Computed values

r2SCAN+rVV10 gives a 4-atom manganese cluster adsorbed on the α-cristobalite SiO2(101) surface bearing 2.4 trimethylsiloxy and 2.4 OH groups per nm² (lowest-lying isomer found, unreacted with the support) (remark: this method missed its lab check; an atom lies within the surface; may include a change of the surface itself; includes the cost of raising sunken adatoms to the surface; rests on an intact structure that is metastable against reacting with the surface; its magnetic state differs between methods) a cluster binding energy per atom vs. separated adatoms on the surface (positive = bound) of 0.86 eV and an adatom detachment energy (one atom, final state an isolated adatom) of 1.61 eV.
DFT (PBEsol) gives a supported Mg_2 cluster on W(110) with a half-monolayer (2×1) adlayer of O in 3-fold hollows (lowest-energy isomer located, incl. any surface reaction) (remark: the same calculation in r2SCAN+rVV10 missed its lab check; it reacts with the surface, and a lower structure may well be missing) a cluster binding energy per atom vs. separated adatoms on the surface (positive = bound) of 0.13 eV, an energy per atom relative to the bulk metal of -0.25 eV and an average binding energy per atom of the supported cluster, free-atom reference (positive = bound) of 1.97 eV.